Calculated properties

Pd4In3 [R-3] was studied in r²SCAN, where its elastic shear modulus equals 20 GPa and its Young's modulus equals 58 GPa.
Sc₂HfN₃ [#164] was studied in r²SCAN, where its elastic shear modulus equals 181 GPa and its Young's modulus equals 431 GPa.
Within r²SCAN, CaPdSb [#62] is found to have an elastic shear modulus of 35 GPa and a Young's modulus of 91 GPa.
ScHfGaGe₃ [#38] was studied in GGA-PBEsol, where its elastic shear modulus equals 73 GPa and its Young's modulus equals 177 GPa.
Within r2SCAN+rVV10, Rb₂HgSnTe₄ [#121] is found to have an elastic shear modulus of 12 GPa and a Young's modulus of 30 GPa.
Al₄GeC₄ [#186] was studied in r²SCAN, where its elastic shear modulus equals 130 GPa and its Young's modulus equals 312 GPa.
Ba₃Sn₅ [#63] was studied in r²SCAN, where its elastic shear modulus equals 20 GPa and its Young's modulus equals 49 GPa.
Pr₂Au₅Zn₅ [#65] was studied in r2SCAN+rVV10, where its elastic shear modulus equals 41 GPa and its Young's modulus equals 110 GPa.
Sr₈P₅F [#1] was studied in r2SCAN+rVV10, where its elastic shear modulus equals 21 GPa and its Young's modulus equals 53 GPa.
Within r²SCAN, Mn₅Co₆Ga [#65] is found to have an elastic shear modulus of 121 GPa and a Young's modulus of 302 GPa.
Within r²SCAN, BaTm₂Se₄ [#62] is found to have an elastic shear modulus of 32 GPa and a Young's modulus of 81 GPa.
Within r²SCAN, Na₂Fe₂Ge₂N [#12] is found to have an elastic shear modulus of 33 GPa and a Young's modulus of 83 GPa.
HfTaB2 [Amm2] was studied in r²SCAN, where its elastic shear modulus equals 197 GPa and its Young's modulus equals 466 GPa.
Within r2SCAN+rVV10, NiAs-type NiBi [P63/mmc] is found to have an elastic shear modulus of 44 GPa and a Young's modulus of 115 GPa.
Within r2SCAN+U, CuMn₂O₆ [#162] is found to have an elastic shear modulus of 76 GPa and a Young's modulus of 198 GPa.
CsCd(NO₂)₃ [#146] was studied in r2SCAN+rVV10, where its elastic shear modulus equals 16 GPa and its Young's modulus equals 42 GPa.
Within LDA, W₅MnB₁₈ [#156] is found to have an elastic shear modulus of 236 GPa and a Young's modulus of 562 GPa.
YIn(BO₃)₂ [#148] was studied in r²SCAN, where its elastic shear modulus equals 67 GPa and its Young's modulus equals 176 GPa.
Sr₂Sc₂(B₂O₅)(BO₃)₂ [#2] was studied in r2SCAN+rVV10, where its elastic shear modulus equals 53 GPa and its Young's modulus equals 138 GPa.
Within r²SCAN, GdPt2In5Sn2 [I-4m2] is found to have an elastic shear modulus of 33 GPa and a Young's modulus of 87 GPa.
La3Pt4Zn7 [C2/m] was studied in r²SCAN, where its elastic shear modulus equals 24 GPa and its Young's modulus equals 67 GPa.
cryolite-type Na₃InF₆ was studied in r2SCAN+rVV10, where its elastic shear modulus equals 24 GPa and its Young's modulus equals 62 GPa.
Within r²SCAN, LaIrIn₄ [#63] is found to have an elastic shear modulus of 34 GPa and a Young's modulus of 89 GPa.
Li₅Cu₂Ge₂ [#164] was studied in r²SCAN, where its elastic shear modulus equals 40 GPa and its Young's modulus equals 93 GPa.